| Compound | Symmetry | System | Theory | Remark | Result |
|---|---|---|---|---|---|
| indium zinc oxide (amorphous, 1 In per 5 Zn) | - | O atom (of a hydroxyl; neighbours Zn at 1.99 Å (which has 4 O), Zn at 2.04 Å (4 O), Zn at 2.16 Å (5 O); H at 1.024 Å; 1.02 Å from the defect) at interstitial H (charge +1; as a hydroxyl; nearest metals Zn at 2.2 Å, Zn at 2.4 Å, Zn at 2.5 Å, Zn at 2.6 Å and Zn at 3.0 Å) | LAK ΔSCF on r²SCAN geometries | a learned potential made the glass; includes a lasting rearrangement of the glass; without the cell's charged background, about 0.2 eV higher per unit of positive charge | core-level O 1s binding-energy shift (relative to its element's mean in the defect-free film) 1.34 eV |
| gas-phase dissociation SiMe(NMe2)3⁺ → SiMe(NMe2)2 + NMe2⁺ (rearranged) | - | - | ωB97M-V//ωB97X-D3(BJ) | not checked against measurements | dissociation energy at 0 K 2.74 eV |
| V_O + N near the interface of o-Hf0.5Zr0.5O2(100) on amorphous Al2O3 | - | within non-crystalline Al2O3, 0.7 Å from interface no. 1 | r2SCAN | one site in one model; a metastable level in HSE06; the glass itself may hold the carrier; the defect moves or rebonds away from this site; includes a wider rearrangement of the stack; the same calculation in HSE06 missed its lab check | transition level above valence band of orthorhombic Hf0.5Zr0.5O2 (+3/+2) 0.74 eV |
| layered hexagonal (held flat) Al0.75Sc0.25N with Ca on 4.17% of the cation sites and O on 4.17% of the anion sites | - | stress-free, one quasi-random Al34Sc12Ca2N46O2 cell | r²SCAN+rVV10 | - | effective coordination number of N 4.4; mean bond length of N 2.001 Å; effective coordination number of O 2.6; mean bond length of O 1.890 Å |
| Fe adatom on Ti(0001) | - | - | RPBE | the same calculation in r2SCAN+rVV10 missed its lab check on metal adatoms; functionals disagree on its spin | adsorption energy from the free atom (negative if bound) -3.853 eV |
| α-Ga2O3 (R-3c) with Sn on 6.25% of the Ga sites (2.6×10²¹ cm⁻³) | - | periodic array of neutral dopants, at the undoped r2SCAN lattice, no spin-orbit coupling | LAK on r²SCAN geometries | not checked against measurements | Fermi level above the conduction band edge 1.695 eV |
| Cl on O's site in amorphous In-Ga-Zn oxide (In:Ga:Zn = 5:1:6) | - | - | HSE06 (relaxed in HSE06) | a learned potential made the glass; not checked against measurements; some of the neutral vacancies are shallow in r2SCAN, and may ionise in a larger cell | standard deviation over sites of the Fermi level, counted upwards from the conduction band minimum, at which the ion takes two electrons and parts into a neutral O vacancy and a distant ion (charge +1) 0.35 eV |
| β-Si3N4(0001) with 6.0 NH2 and 6.0 NH per nm² | - | etch step (*N)2SiF2 + PF3(g) → (*N)SiF3 + *N(PF2) (PF3 breaking the Si-N back bond; once the site has reacted with 1 HF; the site also has a dative bond to *NH2), 1.50 nm² cell | HSE06-D3(BJ)//r²SCAN+rVV10 with a ωB97M-V cluster correction | r2SCAN+rVV10 missed its lab check on barriers; other bonds change too | activation barrier (from the adsorbed state) 2.35 eV; transition-state energy (relative to the separated reactants) 1.92 eV; reverse barrier (from an intermediate) 1.53 eV |
| hafnium at the Σ9 (114)[1-10] symmetric tilt grain boundary in bcc molybdenum | - | most stable site, solute coverage of 1 atom per 0.84 nm² | r2SCAN | - | shortest Hf-Mo distance from the solute 2.80 Å; Bader charge of the Hf solute 1.45 e; Voronoi volume of the Hf solute 20.1 Å³ |
| indium gallium oxide (amorphous, 1 In per 2 Ga) | - | Ga atom (with a share of the trapped electrons; neighbours O at 1.84, 1.90 and 1.93 Å; nearest metal Ga at 2.64 Å; 1.62 Å from the defect) at an O vacancy (charge 0; the missing O was bonded to 1 In and 3 Ga; nearest metals Ga at 1.6 Å, Ga at 1.7 Å, Ga at 2.3 Å, In at 2.7 Å and Ga at 3.2 Å) | r2SCAN | not checked against measurements; a learned potential made the glass; with the core hole its sign may differ | initial-state Ga 1s binding-energy shift (relative to its element's mean in the defect-free film) -0.22 eV; initial-state Ga 1s binding-energy shift (relative to the same atom without the defect) -0.01 eV |
| 4H-carborundum | P63mc | F_C-Sc_Si, 4H polytype, charge 0, on the C site with 4 Si at 1.89 Å and the Si site with 4 C at 1.89 to 1.90 Å, atom: Si with 1 F at 1.64 Å and 3 C at 1.83 to 1.84 Å, 1.6 Å from the defect | r2SCAN | - | Bader charge of Si (ground state) 2.86 e; change in the Bader charge of Si (from the perfect crystal) 0.12 e |
| supported Co_5 cluster on a single layer of MoTe2 | - | energetically preferred 3D or upright adsorption geometry | r²SCAN+rVV10 | an atom lies within the surface | shortest Co-Co distance within the cluster 2.26 Å; shortest distance to a surface Mo atom 2.37 Å; net Bader charge on the cluster 0.30 e; net Hirshfeld spin moment on the cluster 7.6 μB; adhesion energy against the free cluster frozen in this shape (positive if bound) 5.12 eV |
| amorphous oxide with a metal composition of In:Ga:Zn = 2:3:1 | - | O atom (bonded to 2 Ga and 1 Zn at 1.86 to 1.95 Å), non-defective cell, melt-quench realization 7 | LAK on r²SCAN geometries | such values missed their lab check; a learned potential made the glass | quadrupole coupling C_Q of ¹⁷O 4.83 MHz |
| zircon-type ZrSiO4 | - | N_O-Y_Zr, charge 0, spin 1, about Cs symmetry, nucleus: Zr with 7 O at 2.06 to 2.30 Å and 1 N at 2.26 Å, 2.26 Å from the atom with the most spin | PBEsol on HSE06 geometries | - | quadrupole coupling eQVzz/h of ⁹¹Zr -16.9 MHz; net spin on the atom (in its Voronoi cell) -0.017 electrons |
| adsorbate-free Cu(111) | - | reaction Cl* + SiH3* → SiH3Cl (ligand's removal by a reducing agent's fragment; following SiH3Cl → SiH3* + Cl*; the grafted Si is bonded to three Cu of the surface), surface supercell of 0.88 nm² | r²SCAN+rVV10 | not checked against measurements; a higher saddle may lie on the way; a lower path may exist | overall barrier (largest rise from any state to a later one, desorption included) 1.35 eV |
| gaseous SiF2 | - | name: silicon difluoride | binary-encounter-Bethe (BEB) theory on G0W0 levels//ωB97X-D3(BJ) | not checked against measurements | total electron-impact ionization cross section at 100 eV 5.04 Å²; total electron-impact ionization cross section at 200 eV 4.38 Å²; total electron-impact ionization cross section at 500 eV 2.79 Å²; total electron-impact ionization cross section at 1000 eV 1.75 Å² |
| surface reaction NiCl2* → NiCl* + Cl* on nickel-terminated δ-Ni2Si(100) (axes b < a < c) precovered with 11.5 hydrogen atoms/nm² | - | A = 1.05 nm² | rev-vdW-DF2 | this method missed its lab check on clean surfaces' barriers | activation barrier from the adsorbed reactant 0.32 eV; energy of the transition state relative to the gas-phase reactant -2.32 eV; energy of the transition state less that on the clean surface, both relative to the gas 1.34 eV |
| beta-Ga2O3 | C2/m | Al on Ga's site next to Zn on Ga's site, charge 0, spin 1/2, on the Ga site with 4 O at a mean 1.84 Å and the Ga site with 6 O at a mean 2.00 Å, about C1 symmetry, nucleus: Ga with 4 O at 1.83 to 1.86 Å, 3.22 Å from the atom with the most spin | HSE06 | - | quadrupole coupling eQVzz/h of ⁶⁹Ga 18.6 MHz; field-gradient asymmetry η 0.89; net spin on the atom (in its Voronoi cell) -0.003 electrons; net s spin on the atom (in its PAW sphere) -0.001 electrons; net p spin on the atom (in its PAW sphere) -0.002 electrons; net d spin on the atom (in its PAW sphere) 0.001 electrons |
| adsorbate-free Pt(111) | - | reaction C5H5* → C5H4* + H* (ligand's decomposition on a metal; following CpH → C5H5* + H), surface supercell of 1.07 nm² | rev-vdW-DF2//r²SCAN+rVV10 | its electronic state is in doubt | activation barrier 1.41 eV; reverse barrier 0.43 eV |
| quartz (silicon(IV) oxide) | P3221 | C_O-Li_i, charge 0, spin 1/2, about C1 symmetry, nucleus: C with 3 Si at 1.83 to 1.86 Å, part of the defect and with the most spin | HSE06 | - | isotropic ¹³C hyperfine coupling a 62.9 MHz; axial ¹³C hyperfine coupling b (A∥ = a + 2b) 69.2 MHz; net spin on the atom (in its Voronoi cell) 0.822 electrons; net s spin on the atom (in its PAW sphere) 0.023 electrons; net p spin on the atom (in its PAW sphere) 0.383 electrons |
| adsorbed Pd monomer on clean TaN(100) (cubic, distorted) | - | before reaction with the surface | RPBE | the same calculation in r2SCAN+rVV10 missed its lab check; a soft, vacancy-free slab, unlike the real crystal | binding energy against the free atom (positive if bound) 2.40 eV |
| O vacancy near the interface of SiO2 on strain-relaxed Si0.75Ge0.25(001) | - | 2-coordinated site (all Si) in amorphous SiO2, 3.1 Å away from interface 1 | TASK | one site in one model; one charge is only metastable; not converged with the cell's size; the same calculation in HSE06 missed its lab check | transition level above valence band of Si0.75Ge0.25 (+2/+1) -0.86 eV; transition level above valence band of Si0.75Ge0.25 (+2/0) -1.76 eV |
| ordered Hf0.5Zr0.5O2 | Pc | Ti_Hf, spin-polarized, total moment 2 μB at charge state +2 and 1 μB at charge state +1 | DD-r²SCAN | the same atoms are lower as another defect | mass-weighted displacement ΔQ between the charge states (+2/+1) 2.92 amu^½ Å; largest displacement of an atom between the charge states (+2/+1) 0.19 Å |
| RuCl2(CO)2(ads) → RuCl(CO)2(ads) + Cl(ads) on RuAl(110) with mixed Al/Ru termination | - | - | r²SCAN+rVV10//rev-vdW-DF2 | the same calculation in rev-vdW-DF2 missed its lab check; the slab's lower magnetic state isn't used | activation barrier from the adsorbed reactant 0.37 eV |
| baddeleyite-type hafnium(IV) oxide | - | Ca_Hf-S_O, ground-state configuration in each charge state | HSE06 | not checked against measurements | relaxation volume (charge -2, Fermi level at the valence band top) 11.4 Å³; relaxation volume (charge -2, Fermi level at the conduction band bottom) 11.2 Å³; slope of the formation energy with tensile biaxial strain in the (001) plane (charge -2, Fermi level at the valence band top) -493 meV/%; slope of the formation energy with tensile strain under uniaxial stress along [100] (charge -2, Fermi level at the valence band top) -126 meV/% |
| Si etch reaction in which OH⁻(aq) accompanied by N(CH3)4⁺(aq) cleaves the Si-Si bond of the model cluster SiF3-SiH3 | - | 3 additional explicit water molecules, 1 M preassociated etchant, associative pathway | ωB97M-V/SMD//B3LYP-D4 | this method missed its lab check | Gibbs energy of the reactant complex relative to the separated reactants (25 °C) 28.1 kJ/mol; Gibbs energy of the first intermediate relative to the separated reactants (adduct, 25 °C) -77.6 kJ/mol; Gibbs energy of the second transition state relative to the separated reactants (Si-Si breaks, 25 °C) -2.0 kJ/mol; Gibbs energy of the second intermediate relative to the separated reactants (with the bond broken and a new group on the center, 25 °C) -24.2 kJ/mol; Gibbs energy of the third transition state relative to the separated reactants (2 H transfers, 25 °C) -12.9 kJ/mol; Gibbs energy of the product complex relative to the separated reactants (25 °C) -190.2 kJ/mol |
| gallium zinc oxide (amorphous, 2 Ga per 1 Zn) | - | Zn atom (bonded to 5 O; 2.87 Å from the defect) at interstitial H (charge -1; as a hydroxyl; nearest metals Zn at 2.3 Å, Ga at 2.4 Å, Ga at 2.5 Å, Ga at 2.7 Å and Ga at 2.8 Å) | r2SCAN | such values missed their lab check; a learned potential made the glass; metals trap two of the electrons; includes a lasting rearrangement of the glass | quadrupole coupling C_Q of ⁶⁷Zn 13.2 MHz; field-gradient asymmetry η 0.59 |
| conversion of NH3* and I* to NH2* and HI* on the Si-terminated (210) facet of HfSi (unit cell with b < c < a) | - | - | rev-vdW-DF2 | not checked against measurements | reaction energy (each species adsorbed separately) 1.54 eV |
| gas-phase ligand transfer SiH[N(CH3)2]3 + GeH4 → SiH2[N(CH3)2]2 + GeH3N(CH3)2 | - | - | ωB97X-D3(BJ) | - | Si-N distance (reacting bond in the first reactant) 1.72 Å; Si-N Mayer bond order (reacting bond in the first reactant) 1.14; Hirshfeld charge on the Si in the first reactant 0.41 e; Ge-H distance (reacting bond in the second reactant) 1.53 Å; Ge-H Mayer bond order (reacting bond in the second reactant) 0.96; Hirshfeld charge on the Ge in the second reactant 0.24 e |
| IGZO | R3m | Ce_Zn, ordered model, q = +2, n_def = 1×10²⁰ cm⁻³, without phonon-carrier scattering | r²SCAN + T-matrix and Boltzmann transport | this method missed its lab check on dopants that give free carriers; the defect's scattering is probably a little low; the real, disordered material conducts heat much less well | mean phonon-defect scattering rate from the force-constant change alone (0.5 THz) 0.27 ns⁻¹; mean phonon-defect scattering rate from the force-constant change alone (1 THz) 5.0 ns⁻¹; mean phonon-defect scattering rate from the force-constant change alone (1.5 THz) 52 ns⁻¹; mean phonon-defect scattering rate from the force-constant change alone (2 THz) 120 ns⁻¹; mean phonon-defect scattering rate from the force-constant change alone (3 THz) 79 ns⁻¹; mean phonon-defect scattering rate from the force-constant change alone (4 THz) 42 ns⁻¹ |
| zinc-blende phase of AlN in which magnesium substitution for 18.8% of the cations is compensated by vacancies on 6.25% of the nitrogen sublattice | - | σ = 0, single SQS configuration, Al39Mg9N45 | PBEsol | not checked against measurements | lattice constant a 4.463 Å |
| (100) silicon with a 2×1 dimer reconstruction and every dimer atom singly H-terminated | - | etch step (*Si)2SiI2 → the surface without it + SiI2(g) (SiI2 leaving; once the site has reacted with 1 HI), in-plane cell area of 1.18 nm² | r²SCAN+rVV10 | this method missed its lab check on desorption | reaction energy (to the separated products) 3.14 eV |